Calculated properties

crystal & case & method & remark & result \\
\hline
Ga–As bond cleavage in Ga(OH)₂(H₂O)-AsH₂ (a cluster model of GaAs) by HF in aqueous solution & no extra explicit waters, [etchant] = 1 mol/L, route where the incoming group first coordinates the metal & ωB97M-V/SMD//B3LYP-D4 & this method missed its lab check; includes the metal's uptake of water; the metal may hold too few waters & Gibbs free energy of the reactant complex relative to the separated reactants at 25 °C -9.3 kJ/mol; Gibbs free energy ΔG of transition state 1 (where Ga–F forms, Ga–O breaks and H is transferred) relative to the reactants at infinite separation at 25 °C 22.1 kJ/mol; Gibbs free energy of the first intermediate (bond intact, new non-water ligand on the metal) relative to the separated reactants at 25 °C -37.8 kJ/mol; TS2 free energy vs. free reactants (2 H transfers, 25 °C) 50.5 kJ/mol; ΔG of the second intermediate vs. separated reactants (bond intact, new ligand other than H2O on the metal, 25 °C) -14.3 kJ/mol; Gibbs free energy of the product complex relative to the separated reactants at 25 °C -19.3 kJ/mol \\
Ge–Si bond cleavage in Ge(SiH₃)(OH)₂-SiH₃ (a cluster model of SiGe) by HF in aqueous solution & without additional explicit water molecules, etchant 1 mol L⁻¹, direct path (no adduct) & ωB97M-V/C-PCM//B3LYP-D4 & this method missed its lab check & Gibbs free energy of the reactant complex relative to the separated reactants at 25 °C -2.4 kJ/mol; Gibbs free energy of the transition state (Ge–F formation, Ge–Si cleavage and H transfer) relative to the separated reactants at 25 °C 176.6 kJ/mol; Gibbs free energy of the product complex relative to the separated reactants at 25 °C -46.2 kJ/mol \\
Si–Si bond rupture on H₂O attack in aqueous medium (silicon represented by the cluster Si(SiH₃)F₂–SiH₃) & 6 additional explicit water molecules, pure water, associative mechanism & ωB97M-V/C-PCM//B3LYP-D4 & this method missed its lab check & Gibbs free energy of the reactant complex relative to the separated reactants at 25 °C 21.8 kJ/mol; activation free energy ΔG‡ from the isolated reactants to TS1 at 25 °C (H transfer with formation of the Si-O bond) 47.7 kJ/mol; relative Gibbs energy of intermediate 1 (adduct, 25 °C, separated reactants = 0) 28.5 kJ/mol; ΔG(TS2, Si–Si cleavage) vs. separated reactants at 25 °C 78.9 kJ/mol; second-intermediate free energy referenced to the free reactants (bond broken, entering group bonded to the centre, 25 °C) 73.2 kJ/mol; Gibbs free energy of the product complex relative to the separated reactants at 25 °C -93.9 kJ/mol \\
the aqueous cleavage of the Nb-O bond of NbO(OH)2-ONbO(OH)2 (a cluster model of Nb2O5) by HF with H3O⁺ & 3 further explicit waters, etchant at 1 mol/L, its parts already together, a path on which the metal first binds the new group & ωB97M-V/C-PCM//B3LYP-D4 & this method missed its lab check; a structure keeps a stray imaginary mode; includes the metal's uptake of water; the metal may hold too few waters; forms with a further bridge, which can be much lower, were left out & Gibbs free energy of the reactant complex relative to the separated reactants at 25 °C -76.3 kJ/mol \\
aqueous AlCl₂(H₂O)-NHAl(OH)₂(H₂O) + HF₂⁻ reaction (Al–N cleavage, AlN cluster model) & 3 additional explicit waters, etchant concentration 1 mol/L, via initial coordination of the entering group to the metal & r2SCAN-D4/SMD//B3LYP-D4 & this method missed its lab check; includes the metal's uptake of water; the metal may hold too few waters; forms with a further bridge, which can be much lower, were left out & Gibbs free energy of the reactant complex relative to the separated reactants at 25 °C -25.9 kJ/mol; ΔG_TS1 relative to the sum of the isolated reactants (Al–F bond making, T = 25 °C) -6.0 kJ/mol; Gibbs free energy of the first intermediate (bond intact, new non-water ligand on the metal) relative to the separated reactants at 25 °C -46.1 kJ/mol; ΔG‡ of TS2 measured from the separated reactants at 25 °C (Al–F formation with 2 H transfers) -24.0 kJ/mol; ΔG of the second intermediate vs. separated reactants (bond intact, new ligand other than H2O on the metal, 25 °C) -75.6 kJ/mol; free energy at 25 °C of the third activated complex (cleavage of the Al-N bond) with the separated reactants taken as zero -27.0 kJ/mol \\
the aqueous cleavage of the Si-O bond of Si(NH2)2(OH)-OSiH3 (a cluster model of silicon oxynitride) by water (helped by NH3) & 3 further explicit waters, etchant at 1 mol/L, associative path & ωB97M-V/SMD//B3LYP-D4 & this method missed its lab check & Gibbs free energy of the reactant complex relative to the separated reactants at 25 °C 27.2 kJ/mol; activation free energy ΔG‡ from the isolated reactants to TS1 at 25 °C (H transfer with formation of the Si-O bond) 50.1 kJ/mol; relative Gibbs energy of intermediate 1 (adduct, 25 °C, separated reactants = 0) 16.2 kJ/mol; Gibbs free energy of the second transition state (H transfer) relative to the separated reactants at 25 °C 31.5 kJ/mol; Gibbs free energy change from the separated reactants to the second intermediate, an adduct, at 25 °C -12.2 kJ/mol; Gibbs energy ΔG of transition state 3 (involving 2 hydrogen transfers) at 25 °C referenced to the reactants at infinite separation 33.0 kJ/mol \\
Si–N bond cleavage in the silicon oxynitride cluster model Si(OSiH₃)₂(NH₂)-NHSiH₃ by H₂F₃⁻ in aqueous solution & extra explicit waters: 3, etchant: 1 M, mechanism: associative & r2SCAN-D4/SMD//B3LYP-D4 & this method missed its lab check & Gibbs free energy of the reactant complex relative to the separated reactants at 25 °C 11.1 kJ/mol; ΔG_TS1 relative to the sum of the isolated reactants (Si–F bond making, T = 25 °C) 17.7 kJ/mol; relative Gibbs energy of intermediate 1 (adduct, 25 °C, separated reactants = 0) -37.5 kJ/mol; Gibbs free energy change from the separated reactants to the second intermediate, an adduct, at 25 °C -14.5 kJ/mol; ΔG(TS3, Si–F formation) vs. separated reactants at 25 °C 11.7 kJ/mol; free energy of adduct intermediate IM3 with respect to the isolated reactants at 25 °C -67.4 kJ/mol \\
cleavage of the Ge-H bond of GeH₂(SiH₃)-H (a cluster model of SiGe) by HF with H₃O⁺ in aqueous solution & 3 extra explicit H2O, [preassociated etchant] = 1 M, direct route, no adduct & r2SCAN-D4/SMD//B3LYP-D4 & this method missed its lab check & Gibbs free energy of the reactant complex relative to the separated reactants at 25 °C 32.0 kJ/mol; ΔG(separated reactants → TS) at 25 °C for Ge–H rupture accompanied by Ge–F formation and 3 H transfers 122.2 kJ/mol; Gibbs free energy of the product complex relative to the separated reactants at 25 °C 21.1 kJ/mol \\
H₃PO₄-promoted hydrolysis of the Si-O linkage of SiH₃-OH in water & extra explicit waters: 3, etchant: 1 M, mechanism: associative & ωB97M-V/SMD//B3LYP-D4 & this method missed its lab check & Gibbs free energy of the reactant complex relative to the separated reactants at 25 °C 17.9 kJ/mol; Gibbs energy of the addition intermediate at 25 °C measured from the isolated reactants 57.1 kJ/mol; Gibbs free energy of the product complex relative to the separated reactants at 25 °C 20.0 kJ/mol \\
aqueous-phase HCl attack that cleaves the Ge–O bond of the Ge-silicate model cluster GeF₃-OSi(OH)₃ & microsolvated by 3 additional H2O, c(preassociated etchant) = 1 mol/L, associative path & PBE0-D3(BJ)/SMD//B3LYP-D4 & this method missed its lab check & Gibbs free energy of the reactant complex relative to the separated reactants at 25 °C 10.2 kJ/mol; relative Gibbs energy of intermediate 1 (adduct, 25 °C, separated reactants = 0) -32.1 kJ/mol; G(TS2) − ΣG(isolated reactants) for the Ge–O bond-forming step at 25 °C -9.1 kJ/mol; Gibbs free energy change from the separated reactants to the second intermediate, an adduct, at 25 °C -24.1 kJ/mol; free energy of adduct intermediate IM3 with respect to the isolated reactants at 25 °C -29.6 kJ/mol; free energy of the adduct INT4 relative to the isolated reactants at 25 °C -12.0 kJ/mol \\
Ge(OH)₃-SiH₃ + NH₄⁺/F⁻ (aqueous Ge–Si cleavage, SiGe cluster model) & microsolvated by 3 additional H2O, c(preassociated etchant) = 1 mol/L, associative path & ωB97M-V/C-PCM//B3LYP-D4 & this method missed its lab check & Gibbs free energy of the reactant complex relative to the separated reactants at 25 °C 9.4 kJ/mol; ΔG_TS1 relative to the sum of the isolated reactants (Ge–F bond making, T = 25 °C) 19.5 kJ/mol; Gibbs energy of the addition intermediate at 25 °C measured from the isolated reactants 13.7 kJ/mol; free energy of the second transition state (Ge–Si bond breaking and hydrogen transfer) with respect to the isolated reactants at 25 °C 140.7 kJ/mol; Gibbs free energy of the product complex relative to the separated reactants at 25 °C -19.9 kJ/mol \\
In–N bond cleavage in In(OH)F(H₂O)-NHIn(OH)₂(H₂O) (a cluster model of InN) by HF in aqueous solution & 3 additional explicit waters, etchant concentration 1 mol/L, via initial coordination of the entering group to the metal & ωB97M-V/SMD//B3LYP-D4 & this method missed its lab check; includes the metal's uptake of water; the metal may hold too few waters; forms with a further bridge, which can be much lower, were left out & Gibbs free energy of the reactant complex relative to the separated reactants at 25 °C -63.9 kJ/mol; ΔG_TS1 relative to the sum of the isolated reactants (In–F bond making, T = 25 °C) -42.9 kJ/mol; Gibbs free energy change from the separated reactants to the bond-intact intermediate bearing a new non-water ligand on the metal center at 25 °C -74.9 kJ/mol; Gibbs free energy of the product complex relative to the separated reactants at 25 °C -79.5 kJ/mol \\
SiH(GeH₃)(OH)-GeH₃ + NH₄⁺/F⁻ (aqueous Si–Ge cleavage, SiGe cluster model) & microsolvated by 3 additional H2O, c(preassociated etchant) = 1 mol/L, associative path & LC-ωPBE-D3(BJ)/SMD//B3LYP-D4 & this method missed its lab check & Gibbs free energy of the reactant complex relative to the separated reactants at 25 °C 18.2 kJ/mol; relative Gibbs energy of intermediate 1 (adduct, 25 °C, separated reactants = 0) 35.2 kJ/mol; ΔG of TS2 vs. separated reactants (Si–Ge cleavage, 25 °C) 67.1 kJ/mol; second-intermediate free energy referenced to the free reactants (bond broken, entering group bonded to the centre, 25 °C) 54.0 kJ/mol; Gibbs free energy of TS3 (H transfer) relative to the separated reactants at 25 °C 49.0 kJ/mol; Gibbs free energy of the product complex relative to the separated reactants at 25 °C -49.2 kJ/mol \\
cleavage of the Si–N bond in the silicon nitride model cluster Si(OH)₃-NHSi(OH)₃ by aqueous OH⁻ in the presence of N(CH₃)₄⁺ & microsolvated by 3 additional H2O, c(preassociated etchant) = 1 mol/L, associative path & PBE0-D3(BJ)/SMD//B3LYP-D4 & this method missed its lab check & Gibbs free energy of the reactant complex relative to the separated reactants at 25 °C -32.3 kJ/mol; activation free energy ΔG‡ from the isolated reactants to TS1 at 25 °C (H transfer with formation of the Si-O bond) 13.2 kJ/mol; relative Gibbs energy of intermediate 1 (adduct, 25 °C, separated reactants = 0) 3.7 kJ/mol; Gibbs free energy of the second transition state (H transfer) relative to the separated reactants at 25 °C 21.4 kJ/mol; Gibbs free energy change from the separated reactants to the second intermediate, an adduct, at 25 °C -24.1 kJ/mol; free energy at 25 °C of the third activated complex (cleavage of the Si-N bond) with the separated reactants taken as zero -16.5 kJ/mol \\
Si-Si oxidation in the SiH₂(OH)-SiH₃ silicon cluster model by H₂SO₅(aq) & extra explicit H2O: 3, etchant: 1 M and preassociated, oxidation: multistep & PBE0-D3(BJ)/SMD//B3LYP-D4 & this method missed its lab check & Gibbs free energy of the reactant complex relative to the separated reactants at 25 °C 11.3 kJ/mol; activation free energy ΔG‡ from the isolated reactants to TS1 at 25 °C (H transfer with formation of the Si-O bond) 59.6 kJ/mol; Gibbs energy of the addition intermediate at 25 °C measured from the isolated reactants 46.5 kJ/mol; ΔG‡ of TS2 measured from the separated reactants at 25 °C (Si–O formation with Si–Si and O–O scission and 2 H transfers) 71.8 kJ/mol; Gibbs free energy of the product complex relative to the separated reactants at 25 °C -505.2 kJ/mol \\
aqueous cleavage of the Ge-H bond of GeH2(GeH3)-H (a cluster model of germanium) by HF with H3O⁺ & 3 extra explicit H2O, [preassociated etchant] = 1 M, direct route, no adduct & LC-ωPBE-D3(BJ)/SMD//B3LYP-D4 & this method missed its lab check & Gibbs free energy of the reactant complex relative to the separated reactants at 25 °C 28.3 kJ/mol; ΔG(separated reactants → TS) at 25 °C for Ge–H rupture accompanied by Ge–F formation and 3 H transfers 137.9 kJ/mol; Gibbs free energy of the product complex relative to the separated reactants at 25 °C 15.1 kJ/mol \\
the aqueous cleavage of the Ga-P bond of Ga(OH)2(H2O)-PH2 (a cluster model of GaP) by H3PO4 & no further explicit waters, etchant at 1 mol/L, a path on which the metal first binds the new group & PBE0-D3(BJ)/SMD//B3LYP-D4 & this method missed its lab check; includes the metal's uptake of water; the metal may hold too few waters & Gibbs free energy of the reactant complex relative to the separated reactants at 25 °C -42.4 kJ/mol; activation free energy ΔG‡ from the isolated reactants to TS1 at 25 °C (H transfer with formation of the Ga-O bond) -20.2 kJ/mol; Gibbs free energy of the first intermediate (bond intact, new non-water ligand on the metal) relative to the separated reactants at 25 °C -52.6 kJ/mol; TS2 free energy vs. free reactants (3 H transfers, 25 °C) -3.7 kJ/mol; ΔG of the second intermediate vs. separated reactants (bond intact, new ligand other than H2O on the metal, 25 °C) -36.0 kJ/mol; Gibbs free energy of the product complex relative to the separated reactants at 25 °C -28.5 kJ/mol \\
aqueous-phase H₂O₂/HCl oxidation of the Si–Si bond in a SiF₃-SiH₃ cluster representing silicon & extra explicit H2O: 3, etchant: 1 M and preassociated, oxidation: multistep & ωB97M-V/SMD//B3LYP-D4 & this method missed its lab check & Gibbs free energy of the reactant complex relative to the separated reactants at 25 °C 22.1 kJ/mol; Gibbs energy of the addition intermediate at 25 °C measured from the isolated reactants 50.8 kJ/mol; ΔG_TS2 relative to the separated reactants, 2 Si-O bond formations with Si-Si and O-O scission, 25 °C 64.1 kJ/mol; Gibbs free energy of the product complex relative to the separated reactants at 25 °C -517.5 kJ/mol \\
Si–Si oxidation by ClO⁻(aq) in silicon modeled as the Si(SiH₃)₃-SiH₃ cluster & reactants plus 3 explicit H2O, etchant conc. 1 M, multistep oxidative route & ωB97M-V/C-PCM//B3LYP-D4 & this method missed its lab check & Gibbs free energy of the reactant complex relative to the separated reactants at 25 °C 39.5 kJ/mol; G_rel (intermediate, scissile bond intact, 25 °C, zero at separated reactants) 38.6 kJ/mol; Gibbs energy of the second transition state relative to the separated reactants (Si-O forms, Si-Si breaks and O-Cl breaks, 25 °C) 52.0 kJ/mol; Gibbs free energy of the product complex relative to the separated reactants at 25 °C -440.8 kJ/mol \\
aqueous cleavage of the Si-B bond of Si(OH)3-BH3⁻ (a cluster model of boron-doped silicon) by F⁻ & with 3 extra water molecules treated explicitly, 1 mol L⁻¹ etchant, via a dissociative pathway & PBE0-D3(BJ)/SMD//B3LYP-D4 & this method missed its lab check; continuum solvation is poor at so high a charge & Gibbs free energy of the reactant complex relative to the separated reactants at 25 °C 30.3 kJ/mol; free energy ΔG at 25 °C of the first activated complex, for transfer of H, taking the separated reactants as zero 142.3 kJ/mol; relative Gibbs free energy of Int1 (bond unbroken, 25 °C, separated reactants = 0) 57.5 kJ/mol; TS2 free energy vs. free reactants (3 H transfers, 25 °C) 79.0 kJ/mol; G_rel of Int2 (bond cleaved without replacement, T = 25 °C, isolated reactants as zero) 57.9 kJ/mol; ΔG(TS3, Si–F formation) vs. separated reactants at 25 °C 89.5 kJ/mol \\
the aqueous cleavage of the Si-N bond of Si(NH2)(OH)2-N(SiH3)2 (a cluster model of silicon nitride) by H2F3⁻ & 3 further explicit waters, etchant at 1 mol/L, associative path & ωB97M-V/C-PCM//B3LYP-D4 & this method missed its lab check & Gibbs free energy of the reactant complex relative to the separated reactants at 25 °C 9.6 kJ/mol; ΔG_TS1 relative to the sum of the isolated reactants (Si–F bond making, T = 25 °C) 27.2 kJ/mol; relative Gibbs energy of intermediate 1 (adduct, 25 °C, separated reactants = 0) -17.5 kJ/mol; G(TS2) − G(separated reactants) for the Si–F bond-forming and H-transfer step at 25 °C 14.5 kJ/mol; Gibbs free energy change from the separated reactants to the second intermediate, an adduct, at 25 °C -14.1 kJ/mol; Gibbs energy ΔG of transition state 3 (involving 2 hydrogen transfers) at 25 °C referenced to the reactants at infinite separation 10.2 kJ/mol \\
the aqueous cleavage of the Al-P bond of AlCl2(H2O)-PH2 (a cluster model of AlP) by water & 3 further explicit waters, in pure water, hydrolysis & ωB97M-V/SMD//B3LYP-D4 & this method missed its lab check; includes the metal's uptake of water; the metal may hold too few waters & Gibbs free energy of the reactant complex relative to the separated reactants at 25 °C -6.8 kJ/mol; free energy ΔG at 25 °C of the first activated complex, for transfer of H, taking the separated reactants as zero 31.1 kJ/mol; ΔG(intermediate) vs. separated reactants (bond intact, no new ligand on the metal except H2O, 25 °C) -63.5 kJ/mol; ΔG of TS2 vs. separated reactants (Al–P cleavage, 25 °C) -62.7 kJ/mol; Gibbs free energy of the product complex relative to the separated reactants at 25 °C -88.2 kJ/mol \\
the aqueous cleavage of the Sc-O bond of Sc(OH)2(H2O)-OSc(OH)2(H2O) (a cluster model of Sc2O3) by acid hydrolysis with H3O⁺ & 3 further explicit waters, etchant at 1 mol/L, hydrolysis & ωB97M-V/SMD//B3LYP-D4 & this method missed its lab check; includes the metal's uptake of water; the metal may hold too few waters; forms with a further bridge, which can be much lower, were left out & Gibbs free energy of the reactant complex relative to the separated reactants at 25 °C -131.9 kJ/mol; G(TS) − ΣG(isolated reactants) for Sc–O bond cleavage at 25 °C -82.0 kJ/mol; Gibbs free energy of the product complex relative to the separated reactants at 25 °C -94.8 kJ/mol \\
wet-etch step in which HF and H₃O⁺ in water jointly break the Ge-Si bond of the SiGe cluster model Ge(SiH₃)₂(OH)-SiH₃ & 3 extra explicit H2O, [preassociated etchant] = 1 M, direct route, no adduct & r2SCAN-D4/SMD//B3LYP-D4 & this method missed its lab check & Gibbs free energy of the reactant complex relative to the separated reactants at 25 °C 12.2 kJ/mol; G_rel of the TS (Ge–F formation + Ge–Si scission + 2 H transfers, 25 °C, zero at isolated reactants) 159.9 kJ/mol; Gibbs free energy of the product complex relative to the separated reactants at 25 °C -4.4 kJ/mol \\